crystal	space group	method	remark	magnetic moment [μ_B/atom]
A15 Nb3Ge	Pm-3n	r²SCAN	the magnetic order is undecided	0.13